the Σ7 (321)[-111] symmetric tilt grain boundary in diamond-cubic Si was studied in PBEsol (remark: from thin grains and few k-points, so it can be tenths of an eV off), where its highest occupied state energy referenced to the bulk valence-band maximum equals -0.03 eV and its lowest unoccupied level relative to the bulk conduction band minimum equals 0.26 eV.

interstitial O in a heterostructure of monoclinic HfO₂(010) between Mo(110) electrodes (9.4×10¹³ defects/cm² in monoclinic HfO₂, 9.8 Å from the electrode's outermost atomic layer at interface 1) was studied in LAK (remark: one site in one model; the defect moves or rebonds away from this site), where its stable charge state for E_F at the electrode Fermi level equals -2 e, its Bader electrons gained by the electrode from the defect equals -0.55 and its q_B(O), the net Bader charge equals -1.35 e.

An O atom (bonded to 2 Si at 1.65 to 1.67 Å with an angle of 136°; 1.0 Å into the amorphous SiO2 from the interface at the Si face (0001) of 4H-SiC) in a stack of SiO2 on the polar faces of 4H-SiC (model 3) was studied in HSE06 (remark: one small model of the interface), where its oxygen partial atomic charge (IAO scheme, ground state) equals -0.90 e.

Within r2SCAN, a Mo-on-Si substitution (Mo(Si)) in cobalt silicide CoSi₂ (Fm3̄m, no. 225) (remark: not checked against measurements) is found to have a defect formation energy of dissolved Mo, chemical potentials fixed by bulk Mo and bulk Si of 0.71 eV.

Within LDA on r2SCAN+rVV10 geometries, a (001) slab of Hf₀.₅Zr₀.₅O₂ in the monoclinic P21/c phase between shorted W(110) capacitor plates (8 cation planes thick, ordered alloy, clamped to the polar phase's lattice, twofold axis a along the polar phase's long axis, bcc W strained to fit the film, abrupt single-domain model) (remark: not checked against measurements) is found to have an out-of-plane E-field magnitude inside the film of 0.0 MV/cm.

A Ga atom (bonded to 4 O; 3.30 Å from the defect) at an O vacancy (charge +2; the missing O was bonded to 1 In, 1 Ga and 1 Zn; nearest metals Zn at 2.3 Å, In at 3.3 Å, Ga at 3.3 Å and In at 3.6 Å) in low-density amorphous InGaZnO₄ (4.75 g/cm³) was studied in r2SCAN (remark: such values missed their lab check; a learned potential made the glass; the sign means little, as η is near 1), where its C_Q(⁷¹Ga) equals 33.1 MHz and its η (EFG) equals 0.94.

the gas-phase reaction MoOF4 + Si(NH2)(OSiH3)3 → MoO(NH2)F3 + SiF(OSiH3)3 (second reactant: a molecular model of an amino group on oxide; surface modeled: silicon oxynitride) was studied in CCSD(T)//ωB97X-D3(BJ) (remark: not checked against measurements), where its heat of reaction ΔH at 298 K equals -44.1 kJ/mol.

Ta(NH₂)Br adsorbed on the N-terminated (101̄1) surface of ε-TaN was studied in rev-vdW-DF2, where its shortest Ta-N distance (adsorbate Ta, surface N) equals 1.98 Å, its d_min(Ta_ads-Ta_surf) equals 2.79 Å, its shortest N-Ta distance (adsorbate N, surface Ta) equals 2.16 Å, its Ta-Br bond length of the adsorbed species equals 2.48 Å, its Ta-N bond length of the adsorbed species equals 2.16 Å and its length of the longest N-H bond within the adsorbed species equals 1.03 Å.

Within r2SCAN, the molybdenum silicide MoSi₂ (I4/mmm, no. 139) (C11b structure, uniaxial tension along [111], all other stress components relaxed) is found to have a relative change in volume ΔV/V_0 under 1% tensile strain of 0.7 %, a relative change in volume ΔV/V_0 under 2.5% tensile strain of 1.8 %, a relative change in volume ΔV/V_0 under 5% tensile strain of 3.6 %, a relative change in volume ΔV/V_0 under 7.5% tensile strain of 5.5 % and a relative change in volume ΔV/V_0 under 10% tensile strain of 7.3 %.

Within PBEsol ΔSCF on r2SCAN+rVV10 geometries, a surface O atom (bonded to H and 2 Zr, and to Mo of the adsorbate; 0.1 Å above the adsorbate-free surface's top heavy atom) beside the adsorbed product of the step O-H* + MoO2Cl2 → O-MoO2Cl* + HCl on hydroxylated monoclinic ZrO2(001), with 7.5 bridging OH per nm² (coverage 0.93 per nm²) (remark: its lab check passed, but had no case like this; the product may have lower forms) is found to have an O 1s BE (vs. E_vac of the adsorbate-free surface, one-point calibration to experiment) of 537.06 eV and an O 1s CLS relative to the substrate component of 1.93 eV.

Within r2SCAN+rVV10, the 8-formula-unit anatase TiO₂ cell containing 4 Sc_Ti and 2 oxygen vacancies (V_O) (most stable ordering identified (C2/m), optimized at zero stress) (remark: not checked against measurements; the anatase cell is partly reconstructed) is found to have a fractional contribution of oxygen to the valence band edge of 0.96, a CBM Ti fraction of 0.82, a CBM O fraction of 0.10 and a CBM Sc fraction of 0.08.

Within optB88-vdW//rev-vdW-DF2, *BH₂Cl → *BH₂ + *Cl over Ru(0001) (remark: not checked against measurements) is found to have a ΔE_r (each adsorbed species calculated separately) of -0.44 eV.

Within RPBE, a W-on-Ti substitution (W(Ti)) in rock-salt TiN (remark: not checked against measurements) is found to have a relaxation volume ΔV_rel of 1.1 Å3, a strain derivative of the formation energy under tensile biaxial strain in the (001) plane of -27 meV/% and a slope of defect formation energy vs. axial tensile strain, uniaxial stress in the [100] direction of -11 meV/%.

Within transition-state theory on r2SCAN-D4//PBE0-D3(BJ), the gas-phase reaction AlH2(NMe2) → AlH + HNMe2 (remark: not checked against measurements; the program warned about an electronic state) is found to have a decadic logarithm of k∞ in s⁻¹ at a temperature of 200 °C of -15.1, a decadic logarithm of k∞ in s⁻¹ at a temperature of 300 °C of -10.0 and a decadic logarithm of k∞ in s⁻¹ at a temperature of 400 °C of -6.5.

oxygen vacancy in amorphous In–Ga–Zn–O (In:Ga:Zn = 3:1:1) (simulation cell of 168 atoms, sample ID 8, Fermi level at the conduction band bottom, energies vs. ½O₂) was studied in HSE06 (relaxed in HSE06) (remark: a learned potential made the glass; not checked against measurements), where its E_f + E_m (lowest formation energy, long-range migration barrier), q = +2 equals 2.77 eV.

Within CCSD(T)//PBE0-D3(BJ), the gas-phase reaction GeEt3 → GeEt2 + Et is found to have an enthalpy of bond dissociation at 298 K of 190.2 kJ/mol.

Within DD-RSH-CAM, Au on Si's site in 3C-SiC (F-43m) (remark: spin-orbit coupling matters here, and is left out; less sure for a partly filled d or f shell; a charge may not be stable) is found to have a charge-state transition level (2+/+) referenced to the VBM of 0.22 eV, a charge-state transition level (2+/+) under the CBM of 2.22 eV, a charge-state transition level (-/2-) referenced to the VBM of 2.36 eV and a charge-state transition level (-/2-) under the CBM of 0.09 eV.

Cl₂/graphene (freestanding) (molecular adsorption, coverage 0.77 nm⁻²) was studied in r2SCAN+rVV10 (remark: not checked against measurements), where its adsorption energy (negative if bound) equals -0.22 eV.

Ta at the Σ5 [001] symmetric tilt grain boundary with (210) boundary plane in fcc Rh (Rh-site substitution, solute areal density 1.24 nm⁻²) was studied in PBEsol + Landauer transport (remark: the same calculation in r2SCAN missed its lab check on pure metals' clean boundaries; may not be converged), where its additional specific resistance due to the solute equals 0.058 fΩ m², its specific resistance equals 0.376 fΩ m², its electron reflection coefficient R (mean) equals 46.8 % and its conductance per area from the Landauer formula equals 1.246 ×10¹⁵ S/m².

the gas-phase dissociative electron attachment e⁻ + NbF2 → NbF⁻ + F was studied in r2SCAN-D4//ωB97X-D3(BJ) (remark: not checked against measurements; a ground state's spin is unsure), where its 0 K thermochemical limit for the reaction equals 5.88 eV.

P on the Cu site at the (101)[010] symmetric tilt grain boundary in θ-CuAl₂ (on a Cu site at a distance of 1.5 Å from the grain boundary plane, 1 solute atom per 0.92 nm² of boundary) was studied in r2SCAN (remark: not checked against measurements; a lower structure of the clean boundary exists; the solute relaxes over 1 Å off that site), where its segregation energy relative to a substitutional site in bulk CuAl₂ (negative = favorable segregation) equals 0.05 eV.

Within rev-vdW-DF2//r2SCAN+rVV10, AlCl₃/a-Ta₂O₅ with 4.7 surface OH groups per nm² (molecular adsorption, coverage 0.79 nm⁻²) (remark: not checked against measurements; partly dissociated, with a bond stretched by over 18%; one small patch, and a learned potential made the glass; counts from the monomer, though the vapour can be largely dimers; the surface is metastable, as it has a lower form) is found to have an adsorption energy (negative if bound) of -2.28 eV.

Interstitial Al in monoclinic HfO2 (P21/c) (in the lowest form on its migration path) was studied in r2SCAN (remark: not checked against measurements), where its lowest principal value of the elastic dipole tensor for q = +3, E_F = E_VBM (positive = expansive) equals -2.7 eV, its P_2 (principal elastic dipole components ordered P_1 ≤ P_2 ≤ P_3, positive = expansive), q = +3, E_F = E_VBM equals 9.1 eV and its maximum principal elastic dipole, charge +3, E_F − E_VBM = 0 (positive for expansion) equals 20.0 eV.

the hcp Ru(0001) / Al2Mo-terminated R-3c Al5Mo(0001) junction (bottom-up layer order, 3:1 surface-cell ratio, up to 2.3% applied strain, close-packed rows parallel) was studied in PBEsol (remark: the same calculation in r2SCAN missed its lab check; an idealized interface), where its interfacial work of adhesion, Al₅Mo overlayer on Ru equals 4.98 J/m^2.

β-Ga₂O₃ (mean over all directions) was studied in HSE06 (partly with r2SCAN force constants) + Boltzmann transport (3- and 4-phonon and isotope scattering) (remark: not checked against measurements), where its lattice thermal conductivity at 300 K with a boundary scattering length of 20 nm equals 5.64 W m⁻¹ K⁻¹, its lattice thermal conductivity at 300 K with a boundary scattering length of 100 nm equals 9.08 W m⁻¹ K⁻¹ and its lattice thermal conductivity at 300 K with a boundary scattering length of 1000 nm equals 13.6 W m⁻¹ K⁻¹.

Within LAK on r2SCAN geometries, an In atom (bonded to 6 O; 3.82 Å from the defect) at an O vacancy holding two H (charge 0; as two H on metals; the missing O was bonded to 2 In, 1 Ga and 1 Zn; nearest metals In at 2.1 Å, In at 2.1 Å, Ga at 2.3 Å, Zn at 2.8 Å and Ga at 3.3 Å) in non-crystalline In–Ga–Zn oxide with [In]:[Ga]:[Zn] = 3:1:2 (remark: such values missed their lab check, which had only other elements; a learned potential made the glass; includes a lasting rearrangement of the glass) is found to have a ¹¹⁵In NQCC (C_Q) of -279 MHz.

Within r2SCAN, Be replacing Zn at the I_1 fault, (0001) plane, in zinc oxide ZnO (P6₃mc, no. 186) (defect charge of 0) (remark: not checked against measurements) is found to have a ΔE_seg (site adjacent to the fault plane, nearest position, negative = segregation favored) of 0.019 eV, an E_seg at the most stable site near the fault, negative for binding of 0.000 eV and a change in fault energy per 1% of sites, estimated for a dilute random solid solution of -0.6 mJ/m².

Within PBEsol on r2SCAN geometries, one impact of a neutral 5 eV Cl atom on 1L-MoS₂ (incident along the normal, aimed at a point 0.1 Å from the highest Mo atom, on a line that passes 1.77 Å from S at the top and 1.80 Å from S at the top, slab at 0 K, at the moment of the greatest force on the projectile) (remark: not checked against measurements; one trajectory, not a mean) is found to have a potential energy referenced to the undisturbed surface and a distant projectile of 2.70 eV.

Within ωB97M-V//PBE0-D3(BJ), the gas-phase reaction BMe2(Me-amd) → BMe2 + Me-amd (Me-amd: N,N'-dimethylacetamidinato) (remark: not checked against measurements) is found to have an enthalpy of bond dissociation at 298 K of 501.6 kJ/mol, a Gibbs free energy change of the reaction at 298 K and 1 bar of 442 kJ/mol, a Gibbs free energy change of the reaction at 500 K and 1 bar of 401 kJ/mol and a Gibbs free energy change of the reaction at 700 K and 1 bar of 360 kJ/mol.

Within LDA on r2SCAN+rVV10 geometries, wurtzite AlN with Be replacing Al at the 180° domain wall on (213̄0) (array of kinks spaced 2.5 cells apart on an IDB*, wall moves as the kinks move, defect of charge -1, wall area 82 Å²/defect) (remark: not checked against measurements; uncorrected for its images' field, which can attract the wall) is found to have a domain-wall binding energy of the defect (positive = bound) of 0.144 eV and a magnitude of the energy change of the defect from one domain to the other of 0.000 eV.

Within RPBE on rescaled r2SCAN geometries, a freestanding [001]-oriented nanowire, 1.07 nm in diameter, of nickel silicide NiSi (Pnma, no. 62) (wire stoichiometry Ni₂₁Si₂₁, 42 atoms in the 1D unit cell, temperature 300 K, axial current flow) (remark: not checked against measurements; partly reconstructed from the ideal cut) is found to have a ballistic electrical conductance for a chemical potential shift of -0.2 eV of 2.42 G₀, a ballistic electrical conductance for a chemical potential shift of -0.1 eV of 2.78 G₀, a ballistic electrical conductance for a chemical potential shift of +0.1 eV of 2.44 G₀ and a ballistic electrical conductance for a chemical potential shift of +0.2 eV of 2.80 G₀.

anatase-type TiO₂ containing 1 oxygen vacancy and 2 Ti-site B for every 12 formula units (stress-free P1 cell, most stable atomic arrangement found, axes from the ideal anatase lattice (a ≤ b), evaluated for a single domain at 0 K with strain clamped) was studied in r2SCAN+rVV10 with PBEsol's Born charges and ε∞ (remark: this method missed its lab check), where its lowest principal static dielectric constant equals 19.0, its second-largest eigenvalue of the total (electronic + ionic) dielectric tensor equals 34.0 and its highest principal value of the static permittivity tensor equals 36.2.